* hexagonal CSi (space group P6$_3$mc, no. 186), N replacing Si at an edge-type threading dislocation with an a-type Burgers vector, polytype 4H, 1/3⟨11-20⟩(1$\bar{1}$00) slip system, ξ = [0001], minimum-energy core among those found, linear defect density of 1 per 10.1 Å: HSE06 on r2SCAN geometries (remark: not checked against measurements) equilibrium charge state q at the dislocation core for E$_F$ = E$_{VBM}$ + E$_g$/2 1 e, ground-state charge of the defect in bulk material away from the dislocation, E$_F$ at the middle of the band gap 1 e, charge transition level ε(+1/0) in the bulk, relative to the VBM 1.85 eV, charge transition level ε(0/-1) in the bulk, relative to the VBM 2.12 eV
* cubic Si (space group Fd$\bar{3}$m, no. 227), Si-site Ru at a perfect (undissociated) screw dislocation, Burgers vector 1/2⟨110⟩, line along ⟨110⟩, core structure: glide set, reconstructed with a double period, one defect per 15.4 Å of line: HSE06 on r2SCAN geometries (remark: not checked against measurements) equilibrium charge state q at the dislocation core for E$_F$ = E$_{VBM}$ + E$_g$/2 0.00 e, ground-state charge of the defect in bulk material away from the dislocation, E$_F$ at the middle of the band gap 0.00 e, 0/-1 charge-state transition energy at the dislocation core, referenced to the bulk valence band edge 0.63 eV, -1/-2 charge-state transition energy at the dislocation core, referenced to the bulk valence band edge 0.71 eV